First-principles data

We ran GGA-PBEsol on the band of the antisymmetric Si-O stretch of O bonded to two Si (the higher in wavenumber of 2 such; one mode per cell) at the reacting site after the step O-H* + O-SiMe2(NMe2)* → (O)2SiMe2* + HNMe2 (earlier: SiMe2(NMe2)2 binds at O-H and loses NMe2 as HNMe2) on OH-terminated amorphous SiO2 (4.1 OH nm⁻²) (1.5 nm² supercell) (remark: such values missed their lab check in r2SCAN+rVV10; one small patch, and a learned potential made the glass; the product may have lower forms) and found that its harmonic vibrational wavenumber ν̃ is 1020 cm^-1.
When the band of the antisymmetric C-H stretch of CH3 bonded to N (one mode per cell) at the reacting site after the step Si-H* + Hf(NEtMe)4 → Si-NEtMe* + HfH(NEtMe)3 on Si(100)-(2×1), with one H on each dimer atom (1.2 nm² cell) is calculated with GGA-PBEsol (remark: the product may have lower forms), the harmonic vibrational wavenumber ν̃ is 3010 cm^-1.
When the band of the bend of OH bonded to two Ga (the 6th highest in wavenumber of 6 such; 2 modes per cell) on hydroxylated β-Ga2O3(010), with 5.8 terminal OH and 5.8 bridging OH per nm² (1.4 nm² cell) is calculated with r2SCAN+rVV10 (remark: such values missed their lab check in r2SCAN+rVV10; noisy force constants), the harmonic freq. (intensity-weighted avg.) is 635 cm^-1.
When a loss peak (mostly the N-H stretch of weakly hydrogen-bonded NH bonded to two Si) in the infrared difference spectrum (after less before, reacting groups only, field normal to the surface, 20 cm-1 line width) of the step N-H* + SiMe2(NMe2)2 → N-SiMe(NMe2)2* + CH4 on (0001)-oriented β-Si3N4 with 6.0 NH2 and 6.0 NH surface species per nm² (1.5 nm² supercell) is calculated with r2SCAN+rVV10 (remark: such values missed their lab check in r2SCAN+rVV10; the product may have lower forms), the harmonic vibrational wavenumber ν̃ is 3395 cm^-1.